Calculated properties

2D heterostructure HfSeS/PtSSe / r2SCAN+rVV10 with HSE06 band edges (remark: this method failed a lab check: barrier for holes) / valence-band offset (bottom layer minus the top layer) 0.096 eV